DFT results

Formula; Space group; Theory; Result
Sc₃Mn₂PdGe₃; Amm2; r²SCAN; net magnetization 0.00 μ_B/atom
Fr₂TlAlH₆; Fm-3m; r²SCAN; heat of formation -0.16 eV/atom
BaSr2Eu2Cl10; I4/mmm; r²SCAN+rVV10; "spin splitting between the valence band edges 4.09 eV; opposite-spin conduction band edge above the CBM 0.15 eV"
FeCo₆Ga₅; Cmmm; r²SCAN; net magnetization 0.00 μ_B/atom
LaYMn₄Si₄; P4/mmm; r²SCAN; "d ln μ/d ln V of the magnetic moment μ 0.80; bulk modulus of elasticity 88.5 GPa"
K₂TeSe₃; P2₁/c; r²SCAN+rVV10; "hydrostatic pressure coefficient of the energy gap -81.0 meV/GPa; calculated ∂E_g/∂(ln V) 1.06 eV; calculated volume deformation potential of the minimum direct band gap 0.60 eV; bulk modulus of elasticity 13.1 GPa"
Y₃RuAl₃Ge₂; P-62m; r²SCAN; "real part of the dielectric function at 633 nm 12; dielectric loss factor ε″ at 633 nm wavelength 18"
BaCuZn₃; Cmcm; r²SCAN; heat of formation -0.13 eV/atom